Crystal  System  Theory  Remark  Bulk-to-segregation-site energy difference for the solute, substitutional in bulk NiAl as reference (negative = exothermic segregation) [eV]
Co substituting for Al at the Σ3 (111)[1-10] symmetric tilt grain boundary in CsCl-type NiAl  substituting on the most compressed Al site, one solute atom per 0.57 nm²  DFT (r2SCAN)  not checked against measurements  -0.07